Computed values

Within DFT (PBE), the (110) surface of TiGeSi in F222 (6.4 Å film) is found to have a surface formation energy of 1.51 J/m2.